Calculated properties

gaseous PMe2(OiPr), name: isopropoxydimethylphosphine by G0W0@ωB97X-D3(BJ)//ωB97X-D3(BJ) -> electron binding energy of occupied level 1, numbered downward from the highest with degenerate levels taken together 8.7 eV, electron binding energy of occupied level 2, numbered downward from the highest with degenerate levels taken together 10.1 eV, electron binding energy of occupied level 3, numbered downward from the highest with degenerate levels taken together 11.6 eV, electron binding energy of occupied level 4, numbered downward from the highest with degenerate levels taken together 12.1 eV, electron binding energy of occupied level 5, numbered downward from the highest with degenerate levels taken together 13.0 eV, electron binding energy of occupied level 6, numbered downward from the highest with degenerate levels taken together 13.2 eV
bare cubic TaN(100), distorted, surface Ta atom (bonded to 5 N, and to C of the adsorbate; 0.5 Å below the adsorbate-free surface's top heavy atom; one of 2 alike) beside intact adsorbed C2H4, coverage 0.65 per nm² by r²SCAN ΔSCF on r²SCAN+rVV10 geometries (remark: its lab check passed, but had no case like this; the thin slab distorts; the surface is metastable, as it has a lower form; the slab is probably too thin, so it may be 0.4 eV off) -> Ta 4f7/2 chemical shift referenced to the substrate's own Ta 4f7/2 line -0.36 eV, initial-state contribution to the substrate-referenced tantalum 4f7/2 binding-energy shift -0.48 eV, final-state term of ΔE_B(Ta 4f7/2) relative to the substrate peak 0.12 eV
near-interfacial O_i defect in an a-HfO2/a-Al2O3 stack, 0.3 Å into the amorphous Al2O3 from interface 2, bonded to 2 Al + 1 Hf at charge 0, bonded to 2 Al + 1 Hf at charge -2 by TASK (remark: one site in one model; a metastable level in HSE06; includes a wider rearrangement of the stack; the defect moves or rebonds away from this site; not converged with the cell's size; the same calculation in HSE06 missed its lab check) -> E(-1/-2) − E_V, with E_V of amorphous HfO2 0.84 eV
a-Ta2O5 functionalized with OH at 4.7 groups/nm², surface O atom (bonded to Ta, and to Ta of the adsorbate; 0.4 Å below the adsorbate-free surface's top heavy atom) beside the adsorbed product of the step O-Ta(NtBu)(NEt2)2* + H2O → O-Ta(NtBu)(NEt2)(OH)* + HNEt2 (earlier: Ta(NtBu)(NEt2)3 binds at O-H and loses NEt2 as HNEt2), coverage 0.79 per nm² by r²SCAN ΔSCF on r²SCAN+rVV10 geometries (remark: its lab check passed, but had no case like this; one small patch, and a learned potential made the glass; the surface is metastable, as it has a lower form; the product may have lower forms) -> O 1s BE (vs. E_vac of the adsorbate-free surface, one-point calibration to experiment) 536.02 eV, O 1s chemical shift referenced to the substrate's own O 1s line 0.78 eV, initial-state contribution to the substrate-referenced oxygen 1s binding-energy shift 0.58 eV, final-state term of ΔE_B(O 1s) relative to the substrate peak 0.20 eV
bare β-Si3N4(0001), C atom (bonded to 2 H and 2 C; C-C 1.50 to 1.52 Å) of intact adsorbed Ru(EtCp)2, coverage 0.67 per nm² by r²SCAN ΔSCF on r²SCAN+rVV10 geometries (remark: not checked against measurements; the surface is metastable, as it has a lower form; partly dissociated, with a bond stretched by over 18%) -> core-level C 1s binding-energy shift (relative to C bonded to 2 H and 2 C in gaseous Ru(EtCp)2) 1.10 eV, initial-state part of the C 1s shift (relative to C bonded to 2 H and 2 C in gaseous Ru(EtCp)2) 1.99 eV, final-state (screening) part of the C 1s shift (relative to C bonded to 2 H and 2 C in gaseous Ru(EtCp)2) -0.89 eV
perovskite BaTiO3 supercell of 8 formula units with 1 Ti replaced by Mg and another 1 by W, lowest arrangement found, stress-free, space group Cm, pseudocubic axes a ≤ b ≤ c, single domain at 0 K and fixed strain by r²SCAN+rVV10 with PBEsol's Born charges and ε∞ (remark: this method missed its lab check; the cell is polar, so this may be a frozen ferroelectric's response) -> Tr(ε_static)/3 69.1, static dielectric constant along a 86.5, static dielectric tensor component ε_bb 86.5, static permittivity ε_c 34.4
alpha-Al2O3, nearest-neighbor N_O–Ca_Al pair, charge +1, spin 1/2, about C1 symmetry, nucleus: Al with 6 O at 1.80 to 2.03 Å, 3.47 Å from the atom with the most spin by PBEsol on HSE06 geometries (remark: this charge is never the stable one) -> ²⁷Al nuclear quadrupole coupling constant (NQCC) -4.51 MHz, spin density integrated over the atom's Voronoi cell 0.003 electrons
one Se atom on free-standing graphene with a six-atom hole (one ring) whose 6 rim atoms are replaced by O by HSE06-D3(BJ) on r²SCAN+rVV10 geometries (remark: r2SCAN+rVV10 missed the one such barrier measured; partly strain, at r2SCAN+rVV10's lattice constant) -> energy at the permeation saddle point (free-atom limit taken as zero) 0.18 eV
orthorhombic Sb2S3, vanadium on the Sb site, on the 4c site with 5 S neighbours at a mean 2.70 Å, in the growth that favours it most, with chemical potentials relative to the elements of -2.41 eV for V and 0 eV for Sb by r²SCAN+rVV10 with HSE06 band edges (remark: not checked against measurements) -> E_f(q = -4, E_F = E_VBM) 6.88 eV, formation energy (E_F = E_g/2) 0.96 eV
monoclinic HfO2 [P21/c], Ca on Hf's site next to Ti on Hf's site, charge -1, spin 1/2, about C1 symmetry, nucleus: O with 1 Ti at 1.87 Å, 1 Hf at 2.12 Å and 1 Ca at 2.53 Å, 2.16 Å from the atom with the most spin by DD-PBE0 on HSE06 geometries (remark: this charge is never the stable one) -> Fermi contact hyperfine coupling a_iso of ¹⁷O -48.2 MHz, anisotropic ¹⁷O hyperfine coupling constant b (A∥ = a + 2b) -64.0 MHz, ¹⁷O NQCC -6.16 MHz, spin density integrated over the atom's Voronoi cell 0.400 electrons
amorphous 2:1:3 indium-gallium-zinc oxide, Ga atom (bonded to 4 O; 3.14 Å from the defect) at an O vacancy holding one H (charge -1; as H on metal; the missing O was bonded to 2 In and 1 Ga; nearest metals Ga at 2.0 Å, In at 2.4 Å, In at 2.4 Å, Zn at 3.1 Å and Ga at 3.1 Å) by r2SCAN meta-GGA (remark: not checked against measurements; a learned potential made the glass; it may ionize in a larger cell; metals trap two of the electrons, and in HSE06 such forms are almost never as stable as charge +1; includes a lasting rearrangement of the glass; without the cell's charged background, about 0.2 eV higher per unit of positive charge; with the core hole its sign may differ) -> initial-state chemical shift of the Ga 1s binding energy from its mean in the defect-free film 0.11 eV, Ga 1s binding energy shift in the initial-state approximation, relative to the same atom without the defect -0.01 eV
α-quartz SiO2, nearest-neighbor Sn_Si–P_Si pair, net spin 0 μB at charge +1 and 1 μB at charge 0 by r2SCAN meta-GGA -> generalized coordinate change ΔQ, charge states +1/0 6.54 amu^½ Å, maximum ionic displacement between the +1 and 0 charge states 0.75 angstrom
elementary step CHCHCCHCCH* + O* → CHCHCCHCC* + OH* on Ir(100) by rev-vdW-DF2 (remark: this method missed its lab check) -> E_act vs. separately adsorbed reactants 1.14 eV
Si, nearest-neighbor Te_Si–Au_Si pair, charge 0, spin 1/2, about Cs symmetry, nucleus: Si with 4 Si at 2.36 to 2.37 Å, 3.81 Å from the atom with the most spin, mean of 2 alike by DD-PBE0 on HSE06 geometries (remark: the isotropic part lacks core polarization) -> ²⁹Si isotropic hyperfine coupling constant -20.1 MHz, silicon-29 dipolar hyperfine coupling constant (A∥ − A_iso)/2 -3.79 MHz
H diffusion along the coincidence interface between Rh (111) and the N-terminated (0001) face of WC-type TaN, matched at 16:13 surface cells, rotated by 13.9°, TaN strained by 1.5% and 1.5% by r2SCAN meta-GGA (remark: this method missed its lab check; an idealized interface) -> relative energy of substitutional H, referenced to the most stable H state there 0.00 eV, energy of H in the interstitial position above its ground-state configuration there 0.13 eV
Hf0.75Zr0.25O2 (polar orthorhombic Pca2₁) doped with Ca on 6.25% of the cation sublattice and charge-balanced by vacancies on 3.12% of O sites, stress-free, one quasi-random Hf23Zr7Ca2O62 cell, single domain, axis 1 the long one and 3 along the polarization as counted from fluorite by r²SCAN+rVV10 (remark: not checked against measurements) -> elastic stiffness constant C44 87 GPa, elastic stiffness constant C55 80 GPa, elastic stiffness constant C66 112 GPa
ZnInGaO4 [R3m], Be on Ga's site, ordered model, charge +1, no free-carrier scattering, 1e20 defects/cm³ by HSE06 (partly with r²SCAN force constants) + T-matrix and Boltzmann transport (remark: the same calculation in r2SCAN missed its lab check on dopants that give free carriers; the defect's scattering is probably a little low; the real, disordered material conducts heat much less well) -> ⟨τ_ph-def⁻¹⟩ at 0.5 THz (IFC perturbation only) 0.026 ns⁻¹, ⟨τ_ph-def⁻¹⟩ at 1 THz (IFC perturbation only) 0.47 ns⁻¹, ⟨τ_ph-def⁻¹⟩ at 1.5 THz (IFC perturbation only) 3.6 ns⁻¹, ⟨τ_ph-def⁻¹⟩ at 2 THz (IFC perturbation only) 47 ns⁻¹, ⟨τ_ph-def⁻¹⟩ at 3 THz (IFC perturbation only) 72 ns⁻¹, ⟨τ_ph-def⁻¹⟩ at 4 THz (IFC perturbation only) 79 ns⁻¹
bixbyite In2O3 [Ia-3], Al on In's site next to N on O's site, charge +2, spin 1/2, on the In site with 6 O at a mean 2.19 Å, about C1 symmetry by PBEsol on HSE06 geometries -> spin population summed over all Al atoms 0.00 electrons, spin population summed over all In atoms 0.03 electrons, spin population summed over all N atoms 0.64 electrons, spin population summed over all O atoms 0.32 electrons
an extra La atom in hydrogenated amorphous silicon carbonitride (SiCN:H) with 21% H, charge +3, Fermi level at mid-gap, mean over cells' lowest sites by r2SCAN meta-GGA (remark: not checked against measurements; the glass is a bond-switching model; the guest binds to a flaw of the glass in some cells; the glass settled further in some cells) -> solution energy with bulk lanthanum as the reference state -0.64 eV, insertion energy relative to an isolated La atom -4.56 eV
a shorted capacitor of polar (Pca21) Hf0.5Zr0.5O2 (001) between O-ended RuO2(100) electrodes, 10 cation planes thick, ordered alloy, rutile RuO2 strained to fit the film, abrupt single-domain model, polarization counted from cubic fluorite, at the interface that the polarization points away from by r²SCAN+rVV10 (remark: not checked against measurements; the film reconstructed here) -> out-of-plane separation Δz between the film's outermost cations and the electrode's terminating plane 1.70 angstrom, rumpling of the electrode's first atomic plane 0.39 angstrom, area-normalized Bader charge of the adjacent half-electrode -0.75 e/nm², mean Bader charge q_Bader of the film's outermost O -1.04 e, maximum protrusion of film oxygen beyond the film's outermost cations 1.53 angstrom
wurtzite AlN [P63mc], Ga on Al's site next to a vacancy of N, charge +2, spin 1/2, about Cs symmetry, nucleus: Al with 3 N at 1.83 to 1.84 Å, 3.39 Å from the atom with the most spin, mean of 2 alike by DD-PBE0 on HSE06 geometries -> ²⁷Al nuclear quadrupole coupling constant (NQCC) 24.9 MHz, spin density integrated over the atom's Voronoi cell 0.184 electrons
amorphous In-Ga-Zn oxide (In:Ga:Zn = 1:1:4), O atom (bonded to 1 In, 1 Ga and 2 Zn; 3.05 Å from the defect) at an O vacancy holding two H (charge +2; as one H on metal and a hydroxyl; the missing O was bonded to 2 In and 2 Zn; nearest metals In at 1.9 Å, Zn at 2.1 Å, Zn at 2.2 Å, Ga at 3.1 Å and In at 3.2 Å) by r2SCAN meta-GGA (remark: such values missed their lab check; a learned potential made the glass) -> ¹⁷O quadrupole coupling C_Q (eQV_zz/h) 3.23 MHz, EFG asymmetry parameter η 0.25
amorphous In-Ga-Zn oxide (In:Ga:Zn = 2:3:1), O atom (neighbours Ga at 1.86 Å (which has 5 O), Ga at 1.92 Å (3 O), In at 2.21 Å (6 O); 2.36 Å from the defect) at an O vacancy with one H 2.9 Å away (charge -1; as H on metal; the missing O was bonded to 1 In and 2 Ga; the metals nearest to the vacant site are Ga at 1.4 Å, Ga at 1.6 Å, In at 2.2 Å, Ga at 2.8 Å and Ga at 3.5 Å) by r²SCAN ΔSCF (remark: not checked against measurements; a learned potential made the glass; metals trap two of the electrons, and in HSE06 such forms are almost never as stable as charge +1; without the cell's charged background, about 0.2 eV higher per unit of positive charge) -> O 1s core-level shift (CLS) from the mean O binding energy in the pristine film -0.70 eV
surface reaction NbCl5(a) → NbCl4(a) + Cl(a) on the Si termination of NbSi2(10-12) in the presence of 13.7 preadsorbed Si atoms per nm², 1.53 nm² cell by optB88-vdW//rev-vdW-DF2 (remark: the same calculation in rev-vdW-DF2 missed its lab check on clean surfaces' barriers; the layer has a lower arrangement that the search missed; the surface itself rearranges) -> E_TS relative to the gas-phase reactant -1.61 eV, transition-state energy relative to that on the clean surface, both referenced to the gas phase 0.58 eV